Simulation summary

Crystal  Case  Method  Shortest bond from adsorbate Ir to surface Ir [Å]
Ir* on Ir(111) in the presence of 3.9 preadsorbed N* per nm²  1.03 nm² cell  rev-vdW-DF2  2.57